Computed values

crystal & space group & theory & remark & ΔEf [eV/atom] \\
\hline
BiAsSe & Pnma & HSE06 hybrid DFT & doubtful: it includes the strain energy of another functional's geometry & -0.16 \\
tetragonal As4 Ca1 La1 Ni4 & P4/mmm, No. 123 & r2SCAN meta-GGA & - & -0.81 \\
V4SiSe8 & F-43m & SevenNet-0 (machine-learned potential) & - & -0.67 \\
In3Ga3PSb5 & Pmm2 & HSE06 hybrid DFT & doubtful: it includes the strain energy of another functional's geometry & 0.04 \\
cubic Ga2 Rh1 & Fm-3m, No. 225 & r2SCAN meta-GGA & - & -0.48 \\
tetragonal Ca3 Se4 Sn1 & P4/mmm, No. 123 & MACE-MPA-0 (machine-learned potential) & - & -1.63 \\
tetragonal Ga3 Nb1 Ta4 & I4/mmm, No. 139 & SG4 & - & -0.18 \\
HfCuSi2 & P4/nmm & BLYP & - & -0.27 \\